DFT results

Task: estimate the HSE06 result for a pair made of a substitutional Li impurity at the Ga site and a substitutional Ge impurity at the Ga site in gallium(III) nitride (charge +1, spin 1, about C1 symmetry, nucleus: Ga with 4 N at 1.92 to 1.96 Å, 1.94 Å from the atom with the most spin) (remark: the isotropic part lacks core polarization).
Answer: smallest-magnitude principal value of the ⁶⁹Ga hyperfine tensor -50.7 MHz, ⁶⁹Ga A-tensor eigenvalue of intermediate magnitude -51.8 MHz and largest-magnitude principal value of the ⁶⁹Ga hyperfine tensor -52.7 MHz